[r2SCAN-L] Ta₂AgAl₃ (No. 194), neutral antisite Al on the Ag sublattice (Al_Ag), relative to the pure elements, supercell of 36 atoms (remark: doubtful: it includes the strain energy of another functional's geometry): defect formation enthalpy ΔHf = -0.39 eV
[HSE06] SrMgZnGa₂ (No. 119): N(E) within ~0.4 eV of EF = 0.357 states/eV per atom, shear modulus (VRH average) = 33.88 GPa, polycrystalline Young's modulus (Hill) = 81.98 GPa, single-crystal elastic constant C11 = 92.59 GPa, single-crystal elastic constant C12 = 14.80 GPa, single-crystal elastic constant C13 = 30.74 GPa
[r²SCAN] SnGeTe2 (Fdd2): V/N = 30.7 Å^3/atom
[r²SCAN] ordered In₀.₂Ga₀.₈N (No. 8), neutral Ga monovacancy (V_Ga) (site 3 of 4), 30 atoms per supercell: computed largest eigenvalue gap in the neighborhood of the Fermi level = 0.470 eV, computed HOMO-LUMO gap = 0.234 eV [measured: In0.2Ga0.8N (alloy, P63mc): band gap = 2.4 eV (film, 298 K, n-type, corrected for Fermi energy using interpolated electron mass, resonant Raman scattering)]
[r²SCAN] Ga₅Al₃As₆Sb₂ (No. 6), Sn replacing Sb (Sn_Sb) (next to 1 Al and 3 Ga), site fraction 1/4: lattice parameter along the a axis = 8.188 angstrom, lattice constant b = 4.060 angstrom, c = 12.36 angstrom, average distance from the dopant site to its 4 nearest neighbors = 2.610 angstrom, relative variation of the volume per atom = -0.020 %
[HSE12s] Sr₂TiO₃F₂(100) (No. 129), 7.5 Å thick film: electron affinity = 1.53 eV
[r²SCAN] MoFe₂Pt₃ (No. 123): lowest Γ-point phonon frequency excluding acoustic modes (imaginary reported as negative) = 59.54 1/cm
[PBEsol] rock-salt KBr (Fm-3m), neutral K vacancy, 54-atom cell (remark: doubtful: the moment doesn't fit the electron count, so bands are partly filled on this k-mesh): total spin magnetic moment of the cell = 0.568 μB, max. atomic spin moment ms = 0.056 μB
[r²SCAN] FrCsH₂O₂ (No. 8): elastic Debye temperature θD = 168.8 K
[PBEsol] In₂BiSe (No. 12): N(E) within ~0.4 eV of EF = 0.363 states/eV per atom
[HSE06] Mg₂Ir₃Zn₃(010) (No. 38), 5.9 Å thick film (remark: doubtful: it includes the strain energy of another functional's geometry): E_surf = 1.64 J m⁻²
[PBEsol] Hg2Ge2PAs3 (C2), S substituting for As (site 2 of 2), 16.7% S: computed HOMO-LUMO gap = 0.000 eV